When Sc4BS3 (Cmmm) is calculated with r²SCAN, with independent particles, the 365 nm k value of the film is 1.07 and the film refractive index at 365 nm is 2.33.
We ran r2SCAN on CaCuAs (Pnma) and found that its BTE-calculated LTC along the a axis at 300 K using r2SCAN is 0.72 W/(m·K), its phonon thermal conductivity along b at 300 K from r²SCAN Boltzmann transport calculations is 0.95 W/(m·K), its r2SCAN BTE lattice thermal conductivity along c at 300 K is 0.68 W/(m·K), its cutoff MFP giving half of the total lattice thermal conductivity at 300 K by the BTE with the r2SCAN meta-GGA is 12.9 nm, its direction-averaged phonon thermal conductivity of the isotopically pure crystal at 300 K from the Boltzmann transport equation with r2SCAN is 0.78 W/(m·K) and its four-phonon scattering rate of heat-carrying phonons normalized to their total rate at 300 K (Boltzmann equation, r2SCAN functional) is 21.0 %.